{"compound": "Bi2ScSbSe2Te4", "system": "neutral missing Te atom (V(Te)) (next to 3 Bi, 2 Sb and 1 Sc) in a sheet, 20-atom cell", "method": "PBE", "remark": "doubtful", "work function [eV]": 4.81}